Computed values

formula, space group, functional, lowest optical-branch frequency at the BZ center (negative for an imaginary mode) [cm-1]
Zr2IrNi3, R-3m, r2SCAN meta-GGA, 57.13